| formula | symmetry | method | remark | maximum zone-center phonon frequency (no LO-TO splitting) [cm⁻¹] |
|---|---|---|---|---|
| Ca4Bi2O | I4/mmm | r²SCAN+rVV10 | without LO-TO splitting | 328 |